Compound; Space group; Case; Method; Remark; Result
pyrite-type GeN2; Pa-3; Rh substituting for Ge, 1 in 16; r2SCAN+D3(BJ)-ATM; doubtful: the moment doesn't fit the electron count, so bands are partly filled on this k-mesh; "net magnetic moment of the simulation cell (spin only) 0.886 Bohr magnetons; largest on-site spin moment 0.250 Bohr magnetons"
Mn7YO12; Im-3, no. 204; point defect Pb_Mn (4-fold site), substitution level 1/14; PBEsol; "not the ground state; doubtful"; net magnetic moment of the simulation cell (spin only) 50.29 Bohr magnetons
Zn4S2SeTe; I-4; As substituting for Se, 1 in 5; GAM; -; "net magnetic moment of the simulation cell (spin only) 0.997 Bohr magnetons; largest on-site spin moment 0.227 Bohr magnetons"
Al3In4As4Sb3; Cm, no. 8; point defect Al_As (q = 0) (site 2 of 4), periodic cell with 42 atoms; r2SCAN+D3(BJ); doubtful: the moment doesn't fit the electron count, so bands are partly filled on this k-mesh; "net magnetic moment of the simulation cell (spin only) 1.111 Bohr magnetons; largest on-site spin moment 0.134 Bohr magnetons"
ZnSeO3; Pnma, no. 62; point defect Ag_Zn, substitution level 1/8; r2SCAN+D3(BJ); -; "net magnetic moment of the simulation cell (spin only) 1 Bohr magnetons; largest on-site spin moment 0.445 Bohr magnetons"
AuNa3K2O4; C2/m, no. 12; point defect Ca_K, substitution level 1/6; SOGGA; doubtful: the moment doesn't fit the electron count, so bands are partly filled on this k-mesh; "net magnetic moment of the simulation cell (spin only) 0.521 Bohr magnetons; largest on-site spin moment 0.094 Bohr magnetons"
ilmenite-type MgGeO3; R-3; P substituting for Mg, 1 in 8; HLE17; -; "net magnetic moment of the simulation cell (spin only) 0.995 Bohr magnetons; largest on-site spin moment 0.389 Bohr magnetons"
HgCuF5; P-1, no. 2; point defect Br_F (next to 2 Cu), substitution level 1/20; PBEsol; -; "net magnetic moment of the simulation cell (spin only) 0.000 Bohr magnetons; largest on-site spin moment 0.916 Bohr magnetons"
MnTa2F12; -; neutral F vacancy (site 6 of 6) in a sheet, 30-atom cell; optB88-vdW; -; "net magnetic moment of the simulation cell (spin only) 11 Bohr magnetons; largest on-site spin moment 4.608 Bohr magnetons"
Zn4Cd2SeTe5; P3m1, no. 156; point defect Va_Cd (q = 0) (site 1 of 2), periodic cell with 36 atoms; r2SCAN; doubtful: the moment doesn't fit the electron count, so bands are partly filled on this k-mesh; "net magnetic moment of the simulation cell (spin only) 0.627 Bohr magnetons; largest on-site spin moment 0.087 Bohr magnetons"
Al2GaN3; P31m, no. 157; point defect Va_Al (q = 0) (site 2 of 2), periodic cell with 36 atoms; Hartree-Fock; -; "net magnetic moment of the simulation cell (spin only) 3 Bohr magnetons; largest on-site spin moment 0.657 Bohr magnetons"
Rb2NaAlH6; Fm-3m; Sn substituting for Al, 1 in 4; r2SCAN+rVV10; doubtful; "net magnetic moment of the simulation cell (spin only) 0.481 Bohr magnetons; largest on-site spin moment 0.050 Bohr magnetons"
ilmenite-type TiNiO3; -; point defect Sc_Ni, 12.5% Sc doping; PBEsol; not the ground state; "net magnetic moment of the simulation cell (spin only) 13 Bohr magnetons; largest on-site spin moment 1.463 Bohr magnetons"
Ga8P5As3; R3m; neutral Ga-on-P antisite (site 2 of 5), 48-atom cell; r2SCAN; doubtful: the moment doesn't fit the electron count, so bands are partly filled on this k-mesh; "net magnetic moment of the simulation cell (spin only) 1 Bohr magnetons; largest on-site spin moment 0.139 Bohr magnetons"
Ga4Al2P3As3; Pm; neutral Al-on-As antisite (site 1 of 3), 24-atom cell; HSE06; doubtful; "net magnetic moment of the simulation cell (spin only) 0.500 Bohr magnetons; largest on-site spin moment 0.093 Bohr magnetons"
Mo2FeCsO8; P-3, no. 147; point defect Va_O (q = 0) (4-fold site), periodic cell with 36 atoms; r2SCAN; "not the ground state; doubtful"; net magnetic moment of the simulation cell (spin only) 13 Bohr magnetons
6H-Ta2Ba4O9; P63/m, no. 176; point defect Sn_Ta, substitution level 1/4; r2SCAN; -; "net magnetic moment of the simulation cell (spin only) 1 Bohr magnetons; largest on-site spin moment 0.187 Bohr magnetons"
TiN3Cl3; P-1, no. 2; point defect S_Cl (site 2 of 3), substitution level 1/12; r2SCAN+rVV10; -; "net magnetic moment of the simulation cell (spin only) 1 Bohr magnetons; largest on-site spin moment 0.601 Bohr magnetons"
ZrO2; Pca21, no. 29; point defect Fe_Zr, substitution level 1/8; r2SCAN+rVV10; -; "net magnetic moment of the simulation cell (spin only) 4 Bohr magnetons; largest on-site spin moment 3.201 Bohr magnetons"
NbLaBa2O6; C2/m, no. 12; point defect As_O (5-fold site), substitution level 1/24; r2SCAN; -; "net magnetic moment of the simulation cell (spin only) 1 Bohr magnetons; largest on-site spin moment 0.455 Bohr magnetons"
AlRbPH; P63mc, no. 186; point defect Si_P, substitution level 1/18; PBEsol; -; "net magnetic moment of the simulation cell (spin only) 1 Bohr magnetons; largest on-site spin moment 0.317 Bohr magnetons"
ZnB2C8N8; -; neutral C vacancy (site 2 of 2) in a sheet, 19-atom cell; GAM; -; "net magnetic moment of the simulation cell (spin only) 2 Bohr magnetons; largest on-site spin moment 1.296 Bohr magnetons"
Mn2VSe3; Pm, no. 6; point defect Cr_Mn (8-fold site), substitution level 1/8; r2SCAN+rVV10; -; "net magnetic moment of the simulation cell (spin only) 1 Bohr magnetons; largest on-site spin moment 4.038 Bohr magnetons"
RbBr2Cl; P-1; Se substituting for Br (4-fold site), 1 in 12; PBEsol; -; "net magnetic moment of the simulation cell (spin only) 1 Bohr magnetons; largest on-site spin moment 0.442 Bohr magnetons"